Simulation summary

DFT-r2SCAN gives the Ag interstitial (Ag_i) in alpha-alumina (total magnetization (μB): 1 for q = +2, 0 for q = +1) (remark: the same atoms are lower as another defect; this method missed its lab check) an ε(2+/+) − Ev of 1.29 eV and an Ec − ε(2+/+) of 5.86 eV. r²SCAN with HSE06 band edges + a polaron self-interaction correction gives a Hf atom occupying an In lattice site (HfIn) in InAlP2 (space group P-4m2) (remark: spin-orbit coupling matters here, and is left out; less sure for a partly filled d or f shell; this method missed its lab check) an ε(+/0) − Ev of 1.67 eV and an Ec − ε(+/0) of 0.60 eV. DD-RSH-CAM + a hydrogenic model with r²SCAN's band mass predicts that a Si atom occupying an Al lattice site (SiAl) in GaAlSb2 (space group P-4m2) (alloy with ordered site occupancies) (remark: spin-orbit coupling matters here, and is left out; not converged with the cell's size; this method missed its lab check) has an ε(+/0) − Ev of 1.15 eV and an Ec − ε(+/0) of 0.01 eV. DD-RSH-CAM gives a W atom occupying a Pb lattice site (WPb) in rock-salt lead selenide (remark: spin-orbit coupling matters here, and is left out; less sure for a partly filled d or f shell; a charge may not be stable; this method missed its lab check) an ε(4+/3+) − Ev of 0.01 eV, an Ec − ε(4+/3+) of 0.52 eV, an ε(3+/2+) − Ev of 0.02 eV, an Ec − ε(3+/2+) of 0.52 eV, an ε(2+/+) − Ev of 0.17 eV and an Ec − ε(2+/+) of 0.37 eV. DFT-HSE06 gives a Pd atom occupying a Ga lattice site (PdGa) in ZB gallium arsenide (total magnetization (μB): 2 for q = +1, 3 for q = 0) (remark: the spin is unsure) an ε(+/0) − Ev of 0.09 eV and an Ec − ε(+/0) of 1.26 eV. DFT-r2SCAN predicts that a Si antisite on the C site (SiC) in 3C-silicon carbide (space group F-43m) (total magnetization (μB): 1 for q = +1, 0 for q = 0) (remark: this method missed its lab check) has an ε(+/0) − Ev of 0.10 eV and an Ec − ε(+/0) of 1.62 eV. DD-r²SCAN gives the Cd-Cd pair (CdGa–CdGa) in hexagonal gallium nitride (total magnetization (μB): 2 for q = 0, 1 for q = -1) an ε(0/-) − Ev of 0.60 eV and an Ec − ε(0/-) of 3.09 eV. r²SCAN+rVV10 with HSE06 band edges predicts that a H atom occupying an As lattice site (HAs) in Al4Sb3As (space group P-43m) (alloy with ordered site occupancies) (remark: spin-orbit coupling matters here, and is left out; a charge may not be stable) has an ε(0/-) − Ev of 1.08 eV, an Ec − ε(0/-) of 0.35 eV, an ε(-/2-) − Ev of 1.19 eV and an Ec − ε(-/2-) of 0.24 eV. DD-r²SCAN gives a substitutional Zr atom (ZrC) in diamond (carbon) (total magnetization (μB): 0 for q = 0, 1 for q = -1) an ε(0/-) − Ev of 4.97 eV and an Ec − ε(0/-) of 0.61 eV. DFT-HSE06 gives the H-Ga pair (H_i–Ga_Si) in alpha-quartz silica (space group P3_221) (most stable geometry for each charge state) (remark: not checked against measurements) an ε(+/0) − Ev of 0.21 eV, a pressure coefficient of the (+1/0) charge transition level with respect to the valence band edge of 16 meV/GPa and a pressure coefficient of the depth of the (+1/0) charge transition level below the conduction band edge of 89 meV/GPa. DFT-HSE06 gives a Pd atom occupying an Y lattice site (PdY) in YAG garnet (remark: less sure for a partly filled d or f shell; the carriers may be the host's own; a charge may not be stable; the host's gap may be too narrow) an ε(2+/+) − Ev of 0.43 eV, an Ec − ε(2+/+) of 5.86 eV, an ε(2-/3-) − Ev of 5.86 eV and an Ec − ε(2-/3-) of 0.42 eV. DD-r²SCAN gives an As atom occupying a N lattice site (AsN) in 2H-aluminum nitride (total magnetization (μB): 1 for q = +3, 2 for q = +2) (remark: the spin is unsure) an ε(3+/2+) − Ev of 0.76 eV and an Ec − ε(3+/2+) of 5.88 eV.